With PBEsol, we obtain for MgCdZn2Se4 (Pm) (remark: doubtful: it includes the strain energy of another functional's geometry) an alloy formation enthalpy from the P3m1 parent compounds CdZnSe$_2$ and MgZnSe$_2$ of -0.355 meV per atom.